DFT results

Within PBEsol + Boltzmann transport, Cu2LaSi2 [I4/mmm, No. 139] (remark: the same calculation in r2SCAN missed its lab check) is found to have a phonon-limited electrical resistivity along a at 295 K of 12.1 micro-ohm cm, a phonon-limited electrical resistivity along c at 295 K of 11.6 micro-ohm cm and a ρ_ph,avg at 295 K (average over directions) of 11.9 micro-ohm cm.
Ca2Pt2Cd [Immm] was studied in r2SCAN + spin-orbit coupling + Boltzmann transport (remark: the same calculation in r2SCAN missed its lab check), where its phonon-limited electrical resistivity along a at 295 K equals 9.41 micro-ohm cm, its b-axis phonon-limited resistivity at 295 K equals 13.8 micro-ohm cm, its phonon-limited electrical resistivity along c at 295 K equals 14.8 micro-ohm cm and its ρ_ph,avg at 295 K (average over directions) equals 12.2 micro-ohm cm.
LiRh3 [Imm2, No. 44] was studied in r2SCAN + spin-orbit coupling + Boltzmann transport (remark: the same calculation in r2SCAN missed its lab check), where its phonon-limited electrical resistivity along a at 295 K equals 7.65 micro-ohm cm, its b-axis phonon-limited resistivity at 295 K equals 19.6 micro-ohm cm, its phonon-limited electrical resistivity along c at 295 K equals 12.6 micro-ohm cm and its ρ_ph,avg at 295 K (average over directions) equals 11.5 micro-ohm cm.
bcc Nb was studied in r2SCAN + Boltzmann transport (remark: the phonons aren't converged), where its ρ_ph(295 K) equals 19.6 micro-ohm cm and its ρ_ph(373 K) equals 24.9 micro-ohm cm.